Task: estimate the r2SCAN+rVV10 result for a slab model of the orthorhombic Pca21 Hf₀.₅Zr₀.₅O₂ (111) surface (free-standing, 5 cation layers) (polar axis c, Hf and Zr in alternate planes, at -3% biaxial strain, with 1 × (OH⁻ added on the positive face and H⁺ added on the negative face) per 43 Å² cell) (remark: not checked against measurements).
Answer: effective coordination number in cation layer 1 (counted from the polarization's positive face) 6.1, effective coordination number in cation layer 2 (counted from the polarization's positive face) 6.7, effective coordination number in cation layer 3 (counted from the polarization's positive face) 6.8, effective coordination number in cation layer 4 (counted from the polarization's positive face) 6.7 and effective coordination number in cation layer 5 (counted from the polarization's positive face) 5.9

Task: estimate the r2SCAN+rVV10 result for a free-standing (101) film of 8 cation layers cut from polar orthorhombic (Pca21) HfO2 (polar axis c, bare) (remark: not checked against measurements; it may have no barrier to the lower form; only metastable).
Answer: effective coordination number in cation layer 1 (counted from the polarization's positive face) 5.2, effective coordination number in cation layer 2 (counted from the polarization's positive face) 6.6, effective coordination number in cation layer 3 (counted from the polarization's positive face) 6.7, effective coordination number in cation layer 4 (counted from the polarization's positive face) 6.6, effective coordination number in cation layer 5 (counted from the polarization's positive face) 6.5 and effective coordination number in cation layer 6 (counted from the polarization's positive face) 6.5

Task: estimate the r2SCAN+rVV10 result for an isolated ZrO₂(111) slab of 5 cation planes built from the cubic P4̄3m phase (2 H₂O(ads) per side per cell, cell area 45 Å²) (remark: not checked against measurements; the film left that phase as it relaxed, and what it became depends on the search; sensitive to the arrangement of H).
Answer: effective coordination number in cation layer 1 (counted from the face with the higher vacuum level) 5.9, effective coordination number in cation layer 2 (counted from the face with the higher vacuum level) 6.3, effective coordination number in cation layer 3 (counted from the face with the higher vacuum level) 6.5, effective coordination number in cation layer 4 (counted from the face with the higher vacuum level) 6.5 and effective coordination number in cation layer 5 (counted from the face with the higher vacuum level) 6.1